First-principles data

V_O with 2 added F near the a-HfO2/a-In2O3 interface (at a depth of 0.6 Å in amorphous In2O3 from interface 1) was studied in TASK (remark: one site in one model; the glass itself may hold the carrier; the same calculation in HSE06 missed its lab check), where its Et − Ev (+2/0), a-In2O3 equals 0.10 eV.